hafnium oxide (Pca21, No. 29), vacancy-C pair (VO–CO), charge +1, spin 1/2, on the O site with 4 Hf at a mean 2.18 Å and the O site with 4 Hf at a mean 2.18 Å, about C1 symmetry, nucleus: Hf with 6 O at 2.06 to 2.34 Å and 1 C at 2.44 Å, 2.44 Å from the atom with the most spin / DD-PBE0 on HSE06 geometries (remark: this charge is never the stable one; the electron may be partly the host's own; the isotropic part lacks core polarization) / A_iso(¹⁷⁷Hf) 32.6 MHz / ¹⁷⁷Hf dipolar HFC A_dip (A∥ = A_iso + 2A_dip) 7.43 MHz
bixbyite In2O3 (Ia-3), Ga on In's site next to a vacancy of In, on the In site with 6 O neighbours at a mean 2.19 Å and the In site with 6 O neighbours at a mean 2.19 Å, net spin 1 μB at charge 0 and 0 μB at charge -1 / HISS (remark: such values missed their lab check) / Franck-Condon photoionization energy for electron release from charge -1 2.45 eV
(0001) surface of α-quartz SiO2 with 9.7 F per nm², etch step (*O)SiF3 + F(g) → *O• + SiF4(g) (F• breaking the last Si-O back bond, from the Si side; once the site has reacted with 1 HF), 1.44 nm² supercell / r²SCAN+rVV10 / zero-point correction to the activation barrier from the adsorbed state -0.01 eV / ZPE correction to the transition-state energy (vs. separated reactants) 0.00 eV / zero-point energy correction to the pre-reaction adsorption energy 0.01 eV / ΔE_ZPE for the reaction, from isolated reactants to isolated products 0.00 eV
aqueous cleavage of the Si-N bond of SiCl(OH)2-NHSiH3 (a cluster model of nitride with leftover Cl) by water (helped by NH3), 3 additional explicit H₂O, etchant at 1 mol L⁻¹, associative reaction path / LC-ωPBE-D3(BJ)/SMD//B3LYP-D4 (remark: this method missed its lab check) / ΔG of the reactant complex vs. separated reactants (25 °C) 13.0 kJ/mol / free energy of TS1 with respect to the isolated reactants at 25 °C (Si–O formation with 2 H transfers) 42.7 kJ/mol / relative Gibbs energy of intermediate 1 (adduct, 25 °C, separated reactants = 0) 5.0 kJ/mol / free energy of the hydrogen-transfer transition state TS2 with respect to the isolated reactants at 25 °C 60.5 kJ/mol / relative free energy at 25 °C of the adduct formed as the second intermediate, with the sum of the isolated reactants set to zero -5.4 kJ/mol / Gibbs free energy of TS3 (Si-N bond cleavage and H transfer) relative to the separated reactants at 25 °C 17.4 kJ/mol